DFT results

According to PBEsol, a neutral B-site vacancy (V_B) (3-fold site) in Mn3AlB4 (manganese aluminum boride) [Pmmm, #47] (32-atom simulation cell) has a mean radial displacement of the defect's first coordination shell (positive outward) of -0.091 angstrom and a displacement d_max of the most displaced host atom of 0.094 angstrom.

According to r2SCAN, a neutral Se vacancy (site 1 of 5) in Zn8SSe7 [P1] (32-atom cell) has a mean radial displacement of the defect's first coordination shell (positive outward) of -0.269 angstrom and a displacement d_max of the most displaced host atom of 0.736 angstrom.

According to r2SCAN, a neutral Ag-on-Hf antisite (Ag_Hf) in AgInHfS4 (silver indium hafnium sulfide) [Imma, #74] (56-atom simulation cell) has a mean radial displacement of the defect's first coordination shell (positive outward) of 0.010 angstrom and a displacement d_max of the most displaced host atom of 0.096 angstrom.

According to r2SCAN, a neutral Sn-on-Rh antisite (Sn_Rh) in La-Rh-Pt-Sn compound La3Rh2PtSn3 [P31m, #157] (27-atom simulation cell) has a mean radial displacement of the defect's first coordination shell (positive outward) of 0.133 angstrom and a displacement d_max of the most displaced host atom of 0.169 angstrom.

At the PBEsol level, a neutral Pd-site vacancy (V_Pd) in CoPdSb2 (cobalt palladium antimonide) [P-3m1, #164] (36-atom simulation cell) shows a mean radial displacement of the defect's first coordination shell (positive outward) of -0.048 angstrom and a displacement d_max of the most displaced host atom of 0.057 angstrom.

According to r2SCAN, a neutral Ge-site vacancy (V_Ge) (next to 1 Ge and 3 Si) in SnGeSi4 [P3m1, #156] (36-atom simulation cell) has a mean radial displacement of the defect's first coordination shell (positive outward) of -0.600 angstrom and a displacement d_max of the most displaced host atom of 2.150 angstrom.

According to r2SCAN, a neutral Ru-site vacancy (V_Ru) (site 2 of 7) in Ti-Ta-Nb-Ru compound Ti3Ta2Nb2Ru7 [Pm, #6] (28-atom simulation cell) has a mean radial displacement of the defect's first coordination shell (positive outward) of -0.036 angstrom and a displacement d_max of the most displaced host atom of 0.137 angstrom.

According to r2SCAN, a neutral Al-on-Ga antisite (Al_Ga) (site 1 of 2) in GaAl2P3 (gallium aluminum phosphide) [P3m1, #156] (48-atom simulation cell) has a mean radial displacement of the defect's first coordination shell (positive outward) of 0.001 angstrom and a displacement d_max of the most displaced host atom of 0.003 angstrom.

At the r2SCAN level, a neutral Sn-site vacancy (V_Sn) in Y5SnSi2 (yttrium tin silicide) [I4/mcm, #140] (32-atom simulation cell) shows a mean radial displacement of the defect's first coordination shell (positive outward) of 0.036 angstrom and a displacement d_max of the most displaced host atom of 0.174 angstrom.

At the r2SCAN level, a neutral Y-on-La antisite (site 1 of 2) in La2Y2Sc2O9 [Cm] (30-atom cell) shows a mean radial displacement of the defect's first coordination shell (positive outward) of -0.079 angstrom and a displacement d_max of the most displaced host atom of 0.126 angstrom.

According to r2SCAN, a neutral Au vacancy in Ni7Au2 [P-31m] (27-atom cell) has a mean radial displacement of the defect's first coordination shell (positive outward) of -0.070 angstrom and a displacement d_max of the most displaced host atom of 0.282 angstrom.

At the HSE06 level, a neutral In-on-Al antisite (next to 4 P) in In3Al3P2As4 [P3m1] (48-atom cell) shows a mean radial displacement of the defect's first coordination shell (positive outward) of 0.125 angstrom and a displacement d_max of the most displaced host atom of 0.140 angstrom.

According to r2SCAN, a neutral N-on-Ga antisite (N_Ga) (site 2 of 3) in ordered In0.125Ga0.625Al0.25N [C222, #21] (32-atom simulation cell) has a mean radial displacement of the defect's first coordination shell (positive outward) of 0.024 angstrom and a displacement d_max of the most displaced host atom of 0.331 angstrom.

According to r2SCAN, a neutral Mn-site vacancy (V_Mn) in double perovskite Sc2MnNiO6 (40-atom simulation cell) (remark: not the ground state) has a mean radial displacement of the defect's first coordination shell (positive outward) of 0.149 angstrom and a displacement d_max of the most displaced host atom of 0.369 angstrom.

At the r2SCAN level, a neutral Sc-site vacancy (V_Sc) in Mg-Sc-Zn compound Mg2ScZn [F-43m, #216] (32-atom simulation cell) shows a mean radial displacement of the defect's first coordination shell (positive outward) of -0.411 angstrom and a displacement d_max of the most displaced host atom of 0.882 angstrom.

According to PBEsol, a neutral Ga-site vacancy (V_Ga) (site 2 of 2) in Mn-Rh-Ni-Ga compound MnRh4NiGa2 [P4/mmm, #123] (32-atom simulation cell) has a mean radial displacement of the defect's first coordination shell (positive outward) of -0.057 angstrom and a displacement d_max of the most displaced host atom of 0.057 angstrom.